formula, symmetry, case, method, remark, result
Ni₆Cu₅Al, No. 71, "(001) face, 10.7 Å thick film", PBEsol, -, average DOS within approximately ±0.2 eV of the Fermi level 1.038 states/eV per atom
YRhPt2, P4/mmm, "neutral Y-on-Pt antisite, 32-atom cell, from the pure elements", PBEsol, -, energy of formation 0.16 eV
Nb₄CrN₅, No. 87, "(110) face, 9.7 Å thick film", HSE06, doubtful: it includes the strain energy of another functional's geometry, E_surf 2.13 J m⁻²
Mg₃HfNi₄, No. 123, "(110) face, 4.3 Å thick film", HISS, -, WF 3.60 eV
ZrTi3C3N, R3m, "neutral Ti vacancy (site 3 of 3), 32-atom cell", PBEsol, -, average DOS within approximately ±0.4 eV of the Fermi level 0.222 states/eV per atom
Co3PdN, Pm-3m, "In substituting for Pd, 1 in 8", BLYP, doubtful: it includes the strain energy of another functional's geometry, substitution energy 0.37 eV
PtS, No. 84, "Mg_Pt (site 3 of 3), 1 out of 16", r2SCAN, -, substitution energy -1.74 eV
Ba3Sn2O7, I4/mmm, "Fe substituting for Sn, 1 in 4", PBEsol, -, substitution energy 1.89 eV
Mg2SeI2, R-3m, "sheet, 3 layers", rMS-RPBEl, -, EA 3.01 eV
Ba₃Ti₂SnO₉, No. 35, "neutral Ba_Ti, 30-atom cell, chemical potentials of the pure elements", HSE06, -, energy of formation 8.87 eV
HfTa₂Nb₂C₅, No. 166, "neutral Va_Nb, 40-atom cell, chemical potentials of the pure elements", PBEsol, -, energy of formation 6.03 eV
Ca₃Pd₂, No. 127, "neutral Nᵢ, periodic cell with 30 atoms", HSE12, -, average DOS within approximately ±0.4 eV of the Fermi level 0.310 states/eV per atom
ordered Ga₂Se₁.₅Te₁.₅, No. 8, "neutral Va_Se (site 2 of 3), periodic cell with 30 atoms", LDA, -, calculated widest band gap in the vicinity of the Fermi level 0.671 eV; calculated ε(lowest unoccupied) − ε(highest occupied) 0.671 eV
Mg₃Cd₃S₄Te₂, No. 8, "In_Mg (site 1 of 3), 1 out of 9", PBEsol, -, substitution energy 2.25 eV
MgZrZn₂, -, "slab cut parallel to the (110) plane, thickness ≈ 9 Å, In substituted for the outermost Mg", HSE06, -, WF 4.01 eV
Ag₂S, No. 19, "(001) face, 10.6 Å thick film", r2SCAN, -, mean nearest-neighbour distance 2.511 angstrom; z_max − z_min of the slab's atomic positions 10.60 angstrom; shortest interatomic distance d_min 2.340 angstrom
CrGe₂, No. 62, "(001) face, 8.2 Å thick film", HSE06, -, magnetization M 0.91 μB per atom
TiPt₈, -, "slab cut parallel to the (100) plane, thickness ≈ 8 Å, Ni substituted for the outermost Pt", HSE06, -, WF 4.22 eV
ScMn₆GaGe₅, No. 187, "neutral Va_Ge (site 1 of 4), periodic cell with 39 atoms", LDA, doubtful, total spin magnetic moment of the cell 32.01 μB
YBiO2I2, -, "Se substituting for I (next to 1 Bi, 4 I, 4 O and 4 Y) in a sheet, 1 in 8", r2SCAN, doubtful, IP 6.49 eV
InGa4As2Sb3, I-4m2, "Te substituting for Sb (next to 4 Ga), 1 in 15", r2SCAN+D3(BJ), doubtful, substitution energy 0.01 eV
YScTe₃, No. 11, -, PET-OMAD-S (machine-learned potential), without LO-TO splitting, highest phonon wavenumber at q = 0 (without LO–TO splitting) 256 cm^-1
Cu₂HfS₂Se, No. 2, "P_Se, 1 out of 4", r2SCAN, -, calculated widest band gap in the vicinity of the Fermi level 0.597 eV; calculated ε(lowest unoccupied) − ε(highest occupied) 0.000 eV
WCrB, No. 71, -, r2SCAN, -, average DOS within approximately ±0.4 eV of the Fermi level 0.484 states/eV per atom
Sc₂ZrNi₄Si₄, No. 71, -, MACE-MPA-0 (machine-learned potential), -, bulk modulus K 145 GPa
Cs₂HfBr₅I, No. 107, -, PET-OMat-S+D3(BJ) (machine-learned potential), -, bulk modulus K 12 GPa
Sr₉Al₈SnSi₁₈, No. 12, far configuration, r2SCAN, -, closest separation of the Sn atom pair 5.236 angstrom
NpOSe, No. 129, -, r2SCAN+SOC, doubtful, average DOS within approximately ±0.4 eV of the Fermi level 0.435 states/eV per atom
Ba₂ScRuO₆, No. 225, "Rb_Ba, 1 out of 6", PBEsol, not the ground state, a 8.068 angstrom; average bond length at the dopant site (12 nearest neighbors) 2.885 angstrom; lattice volume change on a per-atom basis -0.475 %
RbLi₂F₃, No. 139, "(100) face, 3.9 Å thick film", WC, doubtful: it includes the strain energy of another functional's geometry, E_surf 0.38 J m⁻²
Ti₄C₃As, No. 194, "B_C (site 1 of 2), B doping level: 16.7%", r2SCAN, -, average DOS within approximately ±0.4 eV of the Fermi level 0.348 states/eV per atom
MoAl, No. 129, "(100) face, 8.0 Å thick film", HSE06, -, WF 4.04 eV